DFT results

monoclinic TiNb4 intermetallic (C2/m, no. 12), (001) surface, film 8.3 angstroms in thickness
functional: hybrid DFT (HSE06)
work function: 3.47 eV